{"formula": "gamma-Si3N4", "sg": "Fd-3m", "xc": "PBE+D3(BJ)", "total-energy difference E − E_P63/m [meV atom⁻¹]": 80.63}
{"formula": "TaSi2C3", "sg": "No. 156", "case": "under biaxial strain of -1% in the (0001) plane", "xc": "PBEsol", "ε⊥ (normal to the (0001) plane) [%]": 0.463}